Calculated properties

When Pt2Te [P63/mmc] (+3% uniaxial strain along [1-100]) is calculated with CHGNet 0.3.0 (machine-learned potential), the lowest optical phonon frequency at Γ (imaginary shown as negative) is 54.35 cm⁻¹.